single copper adatom on Co(0001) whose surface layer is a quarter Pd; RPBE (remark: the added element's arrangement is assumed); shortest interatomic distance to Co at the equilibrium adsorption site (lowest in energy) 2.44 Å; perpendicular height over the clean surface's highest atom, in the most favorable site 1.62 Å; Bader charge in the ground-state adsorption site 0.02 e; magnitude of the Hirshfeld atomic spin population N↑ − N↓ of the adatom at the minimum-energy site 0.06 Bohr magnetons